Task: estimate the r2SCAN+SOC result for the (100) surface of Ag4Al3 [Immm] (7.6 Å film).
Answer: density of states within about 0.2 eV of the Fermi level 0.289 states/eV per atom

Q: What does rev-vdW-DF2 give for a slab cut parallel to the (10$\bar{1}$0) plane of LaRhGa (approximately 12 Å thick, indexed in the unit cell of the ordered structure)?
A: The density of states within about 0.2 eV of the Fermi level is 0.758 states/eV per atom.

Q: What does r2SCAN give for a (1 1 0) slab of Ti$_{3}$Nb$_{2}$Ru$_{5}$ [P4/mmm, No. 123] (8.7 Å thin film)?
A: The density of states within about 0.2 eV of the Fermi level is 0.631 states/eV per atom.

Q: What does PBEsol give for the (10-10) surface of Hf2Mn3Ge [P63/mmc] (12.8 Å film)?
A: The density of states within about 0.2 eV of the Fermi level is 1.056 states/eV per atom, the spin polarisation near the Fermi level is 24.24 % and the largest spin moment on one atom is 3.172 μB.

Q: What does optPBE-vdW give for a slab cut parallel to the (110) plane of La$_{5}$ScZn$_{4}$ (ca. 8 Å thick, outermost zinc exchanged for mercury)?
A: The density of states within about 0.2 eV of the Fermi level is 1.161 states/eV per atom.

Q: What does SG4 give for Mg$_{5}$Pd [P4/mmm, No. 123]?
A: The density of states within about 0.2 eV of the Fermi level is 0.348 states/eV per atom.

Q: What does rev-vdW-DF2 give for the (010) surface of AuSn3Sb [P21/c] (6.7 Å film)?
A: The density of states within about 0.2 eV of the Fermi level is 0.375 states/eV per atom.

Task: estimate the BLYP result for a slab cut parallel to the (110) plane of Sn (ca. 8 Å thick, outermost tin exchanged for germanium) (remark: doubtful).
Answer: density of states within about 0.2 eV of the Fermi level 0.501 states/eV per atom

Q: What does r2SCAN give for a (1 1 0) slab of Sc$_{2}$AgGa [P4/mmm, No. 123] (9.3 Å thin film)?
A: The density of states within about 0.2 eV of the Fermi level is 0.807 states/eV per atom.

Task: estimate the PBEsol+SOC result for a (1 1 0) slab of fcc RuH (11.2 Å thin film).
Answer: density of states within about 0.2 eV of the Fermi level 0.715 states/eV per atom

Task: estimate the HSEsol result for a (11$\bar{2}$0) slab of ScCu$_{4}$P$_{2}$ [R$\bar{3}$m, No. 166] (5.9 Å thin film).
Answer: density of states within about 0.2 eV of the Fermi level 0.326 states/eV per atom

Task: estimate the LDA result for a 2D slab of ZrReS$_{4}$ [C2/m, No. 12] (2 ML).
Answer: density of states within about 0.2 eV of the Fermi level 0.391 states/eV per atom

Q: What does HISS give for a (1 1 0) slab of La$_{4}$As$_{2}$TeS [Imma, No. 74] (6.1 Å thin film)?
A: The density of states within about 0.2 eV of the Fermi level is 0.421 states/eV per atom.

Task: estimate the HSE12 result for Au$_{8}$Sn [I4/mmm, No. 139] (remark: doubtful).
Answer: density of states within about 0.2 eV of the Fermi level 0.219 states/eV per atom

Task: estimate the optB88-vdW result for the (100) surface of Ti5Au2Al [I4/mmm] (10.0 Å film).
Answer: density of states within about 0.2 eV of the Fermi level 1.235 states/eV per atom

Q: What does r2SCAN give for the (10-10) surface of La4Au2Ag3 [P-3m1] (8.8 Å film)?
A: The density of states within about 0.2 eV of the Fermi level is 0.814 states/eV per atom.